Computed values

crystal  system  theory  remark  result
amorphous SiO₂ with a surface OH density of 4.1 nm⁻²  band of the O-H stretch of hydrogen-bonded OH bonded to Ru and Si (one mode per cell) at the reacting site before the step O-H* + O-Ru(EtCp)* → (O)2Ru* + EtCpH (earlier: Ru(EtCp)(dmpd) binds at O-H and loses dmpd as Hdmpd; dmpd = 2,4-dimethylpentadienyl), computational cell 1.5 nm² in area  DFT (PBEsol)  not checked against measurements; one small patch, and a learned potential made the glass; rough, from few k-points  infrared intensity (per cell, summed over both in-plane directions) 2500 km/mol
β-Si₃N₄(0001) with surface densities of 6.0 nm⁻² for NH₂ and 6.0 nm⁻² for NH  band of the symmetric Si-N stretch of NH bonded to two Si (mixed with the motion of the slab's own bonds; one mode per cell) at the reacting site after the step N-H* + SiCl4 → N-SiCl3* + HCl, computational cell 1.5 nm² in area  r²SCAN+rVV10  not checked against measurements; the product may have lower forms; less sure, as it couples to atoms that were held  infrared intensity (per cell, field normal to the surface) 8.8 km/mol